- Hf2TaCN [R3m, No. 160]: HISS computed band gap 0.00 eV
- antiferroelectric NaCN: AK13 computed band gap 6.37 eV
- BeHgCdS3 [Imm2]: r2SCAN50 computed band gap 4.42 eV
- Ti4Rh [R-3m]: HSE12s computed band gap 0.00 eV
- NiPtF6 [R-3], -1.5% biaxial strain in the (10-10) plane: B1WC computed band gap 3.72 eV
- ordered Mg0.5Hg0.5O [R-3m, No. 166]: r2SCANh computed band gap 3.05 eV
- In4NAs2Sb [I-4, No. 82]: HSEsol+SOC (remark: doubtful: the gap is so narrow that the bands may be crossed or inverted) computed band gap 0.10 eV
- TaNb2N5 [Cmc2_1, No. 36]: HISS computed band gap 2.43 eV
- Sc2HfO4 [Cmmm, No. 65]: DFT-PBEsol computed band gap 0.00 eV
- KLaSn2O6 [C2/m, No. 12]: DD-r2SCANH+SOC computed band gap 5.85 eV
- K2PtS2 [Cmc21]: DFT-r2SCAN computed band gap 1.54 eV
- SO3 [P2_1/c, No. 14], biaxial ε_∥ = +0.75%, (001) plane: r2SCAN+D3(BJ) computed band gap 6.16 eV